{"compound": "bare Ru(0001)", "system": "band of the Ru-F stretch of F bonded to Ru and W (mixed with the skeletal bend at W bonded to five F and three Ru; one mode per cell) at the reacting site before the step WF5* → WF4* + F* (earlier: WF6 dissociates at its bond to F), 1.0 nm² cell", "method": "rev-vdW-DF2", "remark": "not checked against measurements", "infrared intensity (per cell, field normal to the surface) [km/mol]": 13}
{"compound": "bare monoclinic ZrO2 (-111) slab", "system": "band of the antisymmetric Si-C stretch of CH3 bonded to Si (mixed with the rock of CH3 bonded to Si; 2 modes per cell) at the reacting site after the step SiMe3(NMe2) → SiMe3* + NMe2*, simulation cell of 1.3 nm²", "method": "r2SCAN+rVV10", "remark": "not checked against measurements; the product may have lower forms", "infrared intensity (per cell, field normal to the surface) [km/mol]": 0.1}
{"compound": "α-cristobalite SiO2(101) surface with 4.9 single silanol groups per nm²", "system": "band of the bend of OH bonded to Hf and Si (one mode per cell) at the reacting site before the step O-HfI3* + H → O-HfI2* + HI (earlier: HfI4 binds at O-H and loses I as HI), simulation cell of 1.6 nm²", "method": "DFT-PBEsol", "remark": "not checked against measurements; rough, from few k-points", "infrared intensity (per cell, summed over both in-plane directions) [km/mol]": 130}
{"compound": "amorphous Al2O3 surface model (OH coverage = 7.2 nm⁻²)", "system": "band of the O-H stretch of hydrogen-bonded OH bonded to two Al (the higher in wavenumber of 2 such; one mode per cell) at the reacting site before the step O-H* + HfCl4 → O-HfCl3* + HCl, simulation cell of 1.1 nm²", "method": "rev-vdW-DF2", "remark": "not checked against measurements; one small patch, and a learned potential made the glass; other bonds also changed, which the equation doesn't show", "infrared intensity (per cell, field normal to the surface) [km/mol]": 75}
{"compound": "W(110) covered by half a monolayer of O in 3-fold hollow sites with (2×1) periodicity", "system": "band of the antisymmetric W-O stretch of O bonded to Si and three W (the higher in wavenumber of 2 such; one mode per cell) at the reacting site after the step SiMe3(NMe2) → SiMe3* + NMe2*, simulation cell of 1.1 nm²", "method": "r2SCAN+rVV10", "remark": "not checked against measurements; the product may have lower forms", "infrared intensity (per cell, field normal to the surface) [km/mol]": 0.2}
{"compound": "hydroxylated monoclinic HfO2(-111), with 2.3 terminal OH and 2.3 bridging OH per nm²", "system": "band of the antisymmetric Hf-O stretch of O bonded to three Hf and Ru (the higher in wavenumber of 2 such; one mode per cell) at the reacting site after the step O-H* + RuCp2 → O-Ru(C5H5)* + CpH, 1.3 nm² cell", "method": "DFT-PBEsol", "remark": "not checked against measurements; the product may have lower forms; less sure, as it couples to atoms that were held; rough, from few k-points", "infrared intensity (per cell, summed over both in-plane directions) [km/mol]": 470}
{"compound": "bare Si0.5Ge0.5(001)-2×1", "system": "band of the Si-H stretch of SiH bonded to two Cl and Si (one mode per cell) at the reacting site after the step SiH2Cl2(g) → SiHCl2* + H* (at the two atoms of one dimer (bare Si and bare Si)), simulation cell of 2.5 nm²", "method": "DFT-PBEsol", "remark": "not checked against measurements; the product may have lower forms", "infrared intensity (per cell, field normal to the surface) [km/mol]": 1.1}
{"compound": "hydroxylated hexagonal La2O3(0001) at a coverage of 10.0 OH per nm²", "system": "band of the O-H stretch of OH bonded to two La (one mode per cell) at the reacting site after the step O-H* + MoO2Cl2 → O-MoO2Cl* + HCl, simulation cell of 1.2 nm²", "method": "r2SCAN+rVV10", "remark": "not checked against measurements; one of several forms of this termination; the product may have lower forms", "infrared intensity (per cell, field normal to the surface) [km/mol]": 12}
{"compound": "pristine Ir(111)", "system": "band of the antisymmetric deformation of CH3 bonded to Al and Ir (the higher in wavenumber of 2 such; one mode per cell) at the reacting site before the step Cl* + AlMe2* → AlMe2Cl (earlier: AlMe2Cl monomer dissociates at its bond to Cl), simulation cell of 1.0 nm²", "method": "DFT-PBEsol", "remark": "not checked against measurements", "infrared intensity (per cell, field normal to the surface) [km/mol]": 0.1}
{"compound": "adsorbate-free Si(001)-(2x1)", "system": "band of the rock of CH3 bonded to Ge (mixed with the scissor of GeH2 bonded to C and Si; the higher in wavenumber of 2 such; one mode per cell) at the reacting site after the step GeH3CH3(g) → GeH2CH3* + H* (at the two atoms of one dimer (bare Si and bare Si)), simulation cell of 2.4 nm²", "method": "rev-vdW-DF2", "remark": "not checked against measurements; the product may have lower forms", "infrared intensity (per cell, field normal to the surface) [km/mol]": 2.1}
{"compound": "hydroxylated wz-ZnO(0001) with 5.6 OH per nm² in bridging positions", "system": "band of the torsion of OH bonded to Zn (one mode per cell) at the reacting site after the step O-H* + HfCl4 → O-HfCl3* + HCl, simulation cell of 1.1 nm²", "method": "rev-vdW-DF2", "remark": "not checked against measurements; the slab has an unscreened polarization field; the product may have lower forms; less sure, as it couples to atoms that were held", "infrared intensity (per cell, field normal to the surface) [km/mol]": 12}
{"compound": "amorphous InGaZnO4 surface model (OH coverage = 6.9 nm⁻²)", "system": "band of the scissor of SiH2 bonded to two O (mixed with the Si-O stretch of O bonded to Ga and Si; one mode per cell) at the reacting site after the step O-SiH3* + H2O → O-SiH2(OH)* + H2 (earlier: SiH3(NiPr2) binds at O-H and loses NiPr2 as HNiPr2), simulation cell of 1.2 nm²", "method": "DFT-PBEsol", "remark": "not checked against measurements; one small patch, and a learned potential made the glass; the product may have lower forms", "infrared intensity (per cell, field normal to the surface) [km/mol]": 6.2}
{"compound": "pristine Mo(110)", "system": "band of the up-and-down vibration of H bonded to three Mo (mixed with the in-plane vibration of H bonded to three Mo; one mode per cell) at the reacting site before the step F* + H* → HF (earlier: HF dissociates at a bond to H), simulation cell of 1.1 nm²", "method": "DFT-PBEsol", "remark": "not checked against measurements", "infrared intensity (per cell, field normal to the surface) [km/mol]": 0.6}
{"compound": "bare InAs(110) surface", "system": "band of the symmetric N-C stretch of CH3 bonded to N (one mode per cell) at the reacting site after the step SiMe3(NMe2) → SiMe3* + NMe2*, simulation cell of 1.6 nm²", "method": "DFT-PBEsol", "remark": "not checked against measurements; the product may have lower forms", "infrared intensity (per cell, field normal to the surface) [km/mol]": 11}
{"compound": "β-phase Si3N4 (0001) surface with areal densities of 6.0 NH2/nm² and 6.0 NH/nm²", "system": "band of the Si-N stretch of NH2 bonded to Si (3 modes per cell) at the reacting site before the step N-H* + HfCp(NMe2)3 → N-Hf(C5H5)(NMe2)2* + HNMe2, simulation cell of 1.5 nm²", "method": "r2SCAN+rVV10", "remark": "not checked against measurements", "infrared intensity (per cell, field normal to the surface) [km/mol]": 71}
{"compound": "clean Ge(100)-p(2×2) with buckled dimers", "system": "band of the N-C stretch of CH2 bonded to C and N (2 modes per cell) at the reacting site after the step Hf(NEtMe)4 → Hf(NEtMe)3* + NEtMe*, simulation cell of 1.3 nm²", "method": "r2SCAN+rVV10", "remark": "not checked against measurements; the product may have lower forms", "infrared intensity (per cell, field normal to the surface) [km/mol]": 5.4}
{"compound": "pristine Rh(111)", "system": "band of the in-plane vibration of H bonded to three Rh (the lower in wavenumber of 2 such; one mode per cell) at the reacting site before the step Cl* + H* → HCl (earlier: HCl dissociates at a bond to H), simulation cell of 1.0 nm²", "method": "r2SCAN+rVV10", "remark": "not checked against measurements", "infrared intensity (per cell, field normal to the surface) [km/mol]": 0.0}
{"compound": "amorphous Ta2O5 surface model (OH coverage = 4.7 nm⁻²)", "system": "band of the Ta-O stretch of OH bonded to Ta (the lower in wavenumber of 2 such; one mode per cell), simulation cell of 1.3 nm²", "method": "DFT-PBEsol", "remark": "not checked against measurements; one small patch, and a learned potential made the glass; less sure, as it couples to atoms that were held", "infrared intensity (per cell, field normal to the surface) [km/mol]": 22}
{"compound": "fully OH-covered Si-face 4H-SiC(0001) surface (one OH on each surface Si)", "system": "band of the torsion of OH bonded to Si (mixed with the bend of OH bonded to Hf and Si; one mode per cell) at the reacting site after the step O-H* + HfCl4 → O-HfCl3* + HCl, simulation cell of 1.0 nm²", "method": "r2SCAN+rVV10", "remark": "not checked against measurements; an idealized termination; the product may have lower forms", "infrared intensity (per cell, field normal to the surface) [km/mol]": 0.0}
{"compound": "pristine Cu(111)", "system": "band of the skeletal bend at CH bonded to two C (mixed with the bend of CH bonded to two C and Cu; C-C stretch of CH bonded to two C; the 2nd highest in wavenumber of 5 such; one mode per cell) at the reacting site after the step aniline → NHPh* + H* (aniline dissociates at a bond to H), simulation cell of 0.9 nm²", "method": "DFT-PBEsol", "remark": "not checked against measurements; the product may have lower forms", "infrared intensity (per cell, field normal to the surface) [km/mol]": 0.2}
{"compound": "(10-10) face of AlN whose topmost Al atoms each carry one OH and whose topmost N atoms each carry one H", "system": "band of the symmetric C-H stretch of CH3 bonded to N (5 modes per cell) at the reacting site after the step O-H* + Hf(NMe2)4 → O-Hf(NMe2)3* + HNMe2, simulation cell of 0.9 nm²", "method": "DFT-PBEsol", "remark": "not checked against measurements; the product may have lower forms", "infrared intensity (per cell, field normal to the surface) [km/mol]": 50}